[PBEsol] Li₂InAlSeS₃ (P1): harmonic mean of the directional hole effective masses = 0.701 m0, modulus of rigidity (Hill average) = 17.74 GPa, aggregate Young's modulus Y (VRH) = 46.55 GPa, Γ-point frequency of the computational cell's topmost phonon branch = 426.7 cm-1, energy relative to the composition-weighted average of Li₂InAlSe₄ and Li₂InAlS₄ in their I4̄ forms = 2.366 meV/atom, Poisson's ratio (Hill) = 0.312